Calculated properties

La4Y5 in I4/mmm, no. 139 by r2SCAN → bulk modulus 30 GPa
SrCe2O4 in Pnma, no. 62 by r2SCAN+U → field gradient Vzz (Sr) 3.40 ×10²¹ V/m², field gradient's asymmetry (Sr) 0.56, quadrupole coupling size (Sr) 25.1 MHz, highest NQR line (Sr) 4.07 MHz
KPbVBr6 in P-31c, no. 163 by r2SCAN+U+rVV10 → mean Bader basin volume (K) 21.9 Å³, mean Bader basin volume (Pb) 25.7 Å³, mean Bader basin volume (V) 10.4 Å³, mean Bader basin volume (Br) 39.8 Å³
HfIr2Zn in Fm-3m, no. 225 by r2SCAN → states at the Fermi level per eV per atom of its element (Hf 5d) 0.062, states at the Fermi level per eV per atom of its element (Ir 5d) 0.099, states at the Fermi level per eV per atom of its element (Zn 3d) 0.002